Formula & Space group & System & Functional & Theoretical minimum vertical band gap [eV] \\
\hline
LaCsTe2 & R3m & -1.2% axial strain in the [11-20] direction & PBEsol+D3(BJ) & 1.903 \\
SnZr2HfO8 & P-42m & - & HSE06 & 5.627 \\